Computed values

Formula	System	Method	Remark	Result
P-for-Si substitution in the near-interface region of SiO2 on polar-oriented 4H-SiC	depth 3.2 Å in the 4H-SiC, SiO2 on Si-face (0001), interface 1	r2SCAN meta-GGA	one site in one model; one charge is only metastable; the same calculation in HSE06 missed its lab check	trap energy ET − EV for the +1/0 transition, with EV of 4H-SiC 2.93 eV; trap energy ET − EV for the 0/-1 transition, with EV of 4H-SiC 3.02 eV
near-interface Si_C defect in Al2O3/4H-SiC(0001)	4H-SiC(000-1) C face against Al2O3, interface 2, 5.8 Å into the 4H-SiC, 4 Si nearest neighbours	HSE06 hybrid DFT	one site in one model; this method missed its lab check	trap energy ET − EV for the +1/0 transition, with EV of 4H-SiC 0.32 eV; (+1/0) level below EC of 4H-SiC 2.81 eV; ε(+1/0) − E_VBM, a-Al2O3 2.89 eV; trap depth below the conduction band of amorphous Al2O3, +1/0 transition 2.55 eV